First-principles data

| formula | symmetry | case | functional | remark | surface energy σ [J/m^2] |
|---|---|---|---|---|---|
| DyCoCd(010) | Cmcm | - | r2SCAN meta-GGA | - | 1.03 |
| Li₂CdSb(311) | Fm-3m | - | r2SCAN+rVV10 | - | 0.60 |
| pyrochlore Lu₂Ru₂O₇(211) | - | - | r2SCAN meta-GGA | - | 1.84 |
| Ag₂SnTe₃(101) | Imm2 | - | r2SCAN+rVV10 | - | 0.40 |
| Mg₂Si₅N₈(110) | Cc | - | r2SCAN meta-GGA | - | 2.11 |
| Cu₃NiO₆(021) | Cmmm | - | r2SCAN meta-GGA | - | 1.18 |
| La₄ZnTe₃(100) | Pm-3m | - | r2SCAN+rVV10 | - | 0.63 |
| Dy₂Ni₃Si₅(010) | Ibam | treated as non-magnetic | r2SCAN meta-GGA | - | 1.58 |
| LiHfAl₆(112) | P4/mmm | - | r2SCAN meta-GGA | - | 1.07 |
| Al₂GeSe(101) | I-42d | - | r2SCAN+rVV10 | may be polar | 1.00 |
| Zr₅RuSb₂(010) | Pbcn | - | DFT (PBEsol) | - | 1.36 |
| double perovskite La₂NiPtO₆(100) | - | - | r2SCAN meta-GGA | - | 1.45 |